When the reaction BCl* → B* + Cl* (decomposition of an adsorbed fragment; the group's Cl moves to a surface Si atom that is bonded to its site) bridging neighbouring atoms of two dimers in one row (Si and Si) on Si(001)-(2×1) with no spectator adsorbates around the reaction site (slab model with a 2.36 nm² lateral cell) is calculated with r2SCAN+rVV10 (remark: the surface rearranged as it relaxed), the zero-point correction to the activation barrier is -0.04 eV.
We ran r2SCAN+rVV10 on the reaction O-H* + SiHCl3 → O-SiCl3* + H2 (first ligand exchange) on α-cristobalite SiO2(101) surface with 4.9 single silanol groups/nm² (simulation box cross-sectional area: 1.63 nm2) and found that its zero-point correction to the activation barrier (from the adsorbed state) is -0.09 eV, its zero-point correction to the transition-state energy (relative to the separated reactants) is -0.08 eV, its zero-point correction to the adsorption energy before reaction is 0.01 eV and its zero-point correction to the reaction energy (from the separated reactants to the separated products) is -0.20 eV.